Simulation summary

Cs₂(O₂)(OH) in #69 by DFT-r2SCAN → Cs 5p PDOS per atom integrated over occupied states 5.9, mean energy of the filled cesium 5p states measured from the valence band edge -8.24 eV, O 2p PDOS per atom integrated over occupied states 4.6, mean energy of the filled oxygen 2p states measured from the valence band edge -3.48 eV, H 1s PDOS per atom integrated over occupied states 0.3, mean energy of the filled hydrogen 1s states measured from the valence band edge -5.02 eV
C₂₈H₂₆Mn₂N₄O₁₀ in #2 by r²SCAN+rVV10 → C 2p PDOS per atom integrated over occupied states 2.5, mean energy of the filled carbon 2p states measured from the valence band edge -6.18 eV, O 2p PDOS per atom integrated over occupied states 4.8, mean energy of the filled oxygen 2p states measured from the valence band edge -4.69 eV